Calculated properties

- Bi2PV3C6, 2D sheet: optB88-vdW (remark: doubtful: it includes the strain energy of another functional's geometry) E_mix (reference: BiVC2 and PVC2 sheets of the same type) -73.21 meV/atom